DFT results

We ran LDA on ScAgBr₄ (scandium silver bromide) in P2/m and found that its formation energy from the elements is -1.52 eV per atom. When A15 RhNb₃ is calculated with PBEsol, the formation energy from the elements is -0.28 eV per atom. When TaSi2 in Fm-3m is calculated with MACE-MPA-0 (machine-learned potential), the formation energy from the elements is 0.49 eV per atom. As measured, TaSi2 (hexagonal, P6222) has a formation enthalpy of -119.3 kJ/mol. When wurtzite CdTe is calculated with AM05, the formation energy from the elements is -0.36 eV per atom. As measured, CdTe (F-43m) has a formation enthalpy of -103 kJ/mol (298 K). We ran LDA on TaPdGe (tantalum palladium germanide) in P4/nmm (remark: doubtful: it includes the strain energy of another functional's geometry) and found that its formation energy from the elements is -0.23 eV per atom. When Ba₂TaSnO₆ (barium tantalum tin oxide) in P4/mmm is calculated with MACE-MPA-0 (machine-learned potential), the formation energy from the elements is -2.71 eV per atom. When RbLi₂FeO₃ (rubidium lithium iron oxide) in Cmcm is calculated with PBE+U, the formation energy from the elements is -1.81 eV per atom. When InBN₂ in P3m1 is calculated with PBEsol, the formation energy from the elements is 0.04 eV per atom.